Computed values

1. WSi2 (tungsten silicide) [I4/mmm], silver at the tungsten position (AgW): PBEsol on r2SCAN geometries (remark: not checked against measurements; may not be converged with the cell's size) Ag impurity formation energy, referenced to bulk Ag and bulk W 3.78 eV
2. excess Co atom in non-crystalline InGaZnO4, charge +2, Fermi level at mid-gap, mean over cells' lowest sites: HSE06 on r2SCAN geometries (remark: not checked against measurements; a learned potential made the glass) solution energy relative to an isolated Co atom -6.33 eV
3. Re (rhenium) [P63/mmc], substitutional titanium (TiRe): PBEsol on r2SCAN geometries (remark: not checked against measurements) impurity formation energy of Ti with μ_Ti = E_bulk(Ti) 0.27 eV
4. Al3Sc (scandium trialuminide) [Pm-3m], B trapped at a vacancy of Sc, B next to 4 Al and 1 Sc, including the vacancy's formation, B taken from α-rhombohedral B, removed Sc referred to the pure element: r²SCAN (remark: not checked against measurements; a site further from the vacancy may bind it more) heat of solution without zero-point correction 4.03 eV
5. excess Cu atom in non-crystalline GeO2, charge -1, Fermi level at mid-gap, mean over cells' lowest sites: r2SCAN+rVV10 on r2SCAN geometries (remark: not checked against measurements; a learned potential made the glass) solution energy with bulk copper as the reference state 2.61 eV, solution energy relative to an isolated Cu atom -1.52 eV
6. amorphous-phase Al2O3, one He atom, at one cell's lowest site, centred 2.54 Å from the nearest atom of the undisturbed glass, closest contact He to O 2.58 Å: r2SCAN on r2SCAN+rVV10 geometries (remark: not checked against measurements; a learned potential made the glass) ΔE_sol (free gas → dissolved state, negative if exothermic) 0.17 eV
7. Sn dissolved interstitially in low-k organosilicate glass (SiCOH) with two CH3 groups for every three Si, charge +2, Fermi level at mid-gap, mean over cells' lowest sites: r2SCAN+rVV10 on r2SCAN geometries (remark: not checked against measurements; the glass is a bond-switching model) solution energy with bulk tin as the reference state 3.50 eV, solution energy relative to an isolated Sn atom 0.11 eV
8. RuAl (ruthenium monoaluminide) [Pm-3m], interstitial fluorine (F_i), most stable site, F next to 2 Al and 2 Ru, F taken from F2 gas: PBEsol on rescaled r2SCAN geometries (remark: not checked against measurements) heat of solution without zero-point correction 1.21 eV, E_sol incl. r2SCAN ZPE 1.24 eV
9. VN (vanadium(III) nitride) [P-6m2], aluminum at the nitrogen position (Al_N), rich limits set by the pure elements or spontaneous vacancies, ignoring other compounds: RPBE on r2SCAN geometries (remark: not checked against measurements; a structure wasn't relaxed in its final electronic state) Al impurity formation energy in the V-rich limit, referenced to bulk Al 6.58 eV, Al impurity formation energy in the N-rich limit, referenced to bulk Al 8.53 eV
10. CuAl2 (copper dialuminide) [I4/mcm], hafnium at the aluminum position (HfAl): PBEsol on r2SCAN geometries (remark: not checked against measurements) Hf impurity formation energy, referenced to bulk Hf and bulk Al -0.29 eV
11. amorphous carbon-doped silicon oxide (SiCOH) with a methyl/Si molar ratio of two thirds (represented by Si27C18O45H54), one CO2 molecule, at one cell's lowest site, centred 2.54 Å from the nearest atom of the undisturbed glass, closest contact O to H 2.63 Å: r2SCAN+rVV10 (remark: not checked against measurements; the glass is a bond-switching model) ΔE_sol (free gas → dissolved state, negative if exothermic) -0.48 eV, ZPE correction to the solution energy 0.02 eV
12. IrO2 (iridium(IV) oxide) [P42/mnm], F trapped at a vacancy of Ir, F next to 2 Ir and 1 O, host O displaced off the lattice sites, including the vacancy's formation, F taken from HF with release of H2, removed Ir referred to the pure element: PBEsol on rescaled r2SCAN geometries (remark: not checked against measurements) heat of solution without zero-point correction 6.54 eV, E_sol incl. r2SCAN ZPE 6.49 eV
13. Ti2AlC [P63/mmc], interstitial ruthenium (Ru_i): r²SCAN (remark: not checked against measurements) impurity formation energy of Ru with μ_Ru = E_bulk(Ru) 0.51 eV
14. threefold-coordinated (sp²) amorphous BN, one Kr atom, at one cell's lowest site, centred 3.07 Å from the nearest atom of the undisturbed glass, closest contact Kr to B 3.14 Å: r2SCAN on r2SCAN+rVV10 geometries (remark: not checked against measurements; the glass is a bond-switching model) ΔE_sol (free gas → dissolved state, negative if exothermic) 0.08 eV
15. amorphous-phase Si4O5N2, one NH3 molecule, at one cell's lowest site, centred 2.32 Å from the nearest atom of the undisturbed glass, closest contact N to Si 2.01 Å: PBE0-D3(BJ) on r2SCAN+rVV10 geometries (remark: not checked against measurements; a learned potential made the glass) ΔE_sol (free gas → dissolved state, negative if exothermic) -0.98 eV
16. amorphous-phase Zr2Al2O7, one H2O molecule, at one cell's lowest site, centred 2.37 Å from the nearest atom of the undisturbed glass, closest contact H to O 1.56 Å: PBE0-D3(BJ) on r2SCAN+rVV10 geometries (remark: not checked against measurements; a learned potential made the glass; for the intact gas, which may also react with the glass) ΔE_sol (free gas → dissolved state, negative if exothermic) -0.63 eV
17. single Zn impurity atom in glassy SiO2 with 1 OH group to 6 Si, charge 0, mean over cells' lowest sites: r2SCAN+rVV10 on r2SCAN geometries (remark: not checked against measurements; the glass is a bond-switching model) solution energy with bulk zinc as the reference state 0.51 eV, solution energy relative to an isolated Zn atom -1.17 eV
18. TiSi2 [Cmcm], interstitial F, most stable site, F next to 1 Si and 2 Ti, F taken from HF with release of H2: r²SCAN (remark: not checked against measurements) heat of solution without zero-point correction 3.18 eV, solution energy E_sol including zero-point energy 3.13 eV
19. excess Mo atom in non-crystalline TaB2, relaxed from the largest voids, mean over sites: PBEsol on r2SCAN geometries (remark: not checked against measurements; a learned potential made the glass) solution energy with bulk molybdenum as the reference state 0.12 eV
20. NiAl (nickel monoaluminide) [Pm-3m], interstitial carbon (C_i), most stable site, C taken from diamond: r2SCAN+rVV10 on rescaled r2SCAN geometries (remark: not checked against measurements) heat of solution without zero-point correction 3.15 eV
21. Ba dissolved interstitially in low-k organosilicate glass (SiCOH) with two CH3 groups for every three Si, charge 0, mean over cells' lowest sites: r2SCAN+rVV10 on r2SCAN geometries (remark: not checked against measurements; the glass is a bond-switching model) solution energy with bulk barium as the reference state -0.28 eV, solution energy relative to an isolated Ba atom -2.48 eV
22. hydrogenated amorphous silicon carbonitride (a-SiCN:H, 21 at.% H, Si46N32C26H28 cell), one triplet O2 molecule, at one cell's lowest site, centred 2.18 Å from the nearest atom of the undisturbed glass, closest contact O to H 2.04 Å: rev-vdW-DF2 on r2SCAN+rVV10 geometries (remark: not checked against measurements; the glass is a bond-switching model; the search can miss sites where the gas takes an electron or reacts; for the intact gas, which may also react with the glass; the gas is partly an ion, which semilocal DFT favours; some of the gas's spin passes to the glass; another electronic state may be lower) ΔE_sol (free gas → dissolved state, negative if exothermic) -0.73 eV
23. NiSi [Pnma], interstitial Mn: r²SCAN (remark: not checked against measurements; it pushes an atom of Ni off its site) impurity formation energy of Mn with μ_Mn = E_bulk(Mn) 1.35 eV
24. excess Sb atom in non-crystalline Al2O3, charge +1, Fermi level at mid-gap, mean over cells' lowest sites: PBEsol on r2SCAN geometries (remark: not checked against measurements; a learned potential made the glass) solution energy with bulk antimony as the reference state 2.46 eV, solution energy relative to an isolated Sb atom -0.64 eV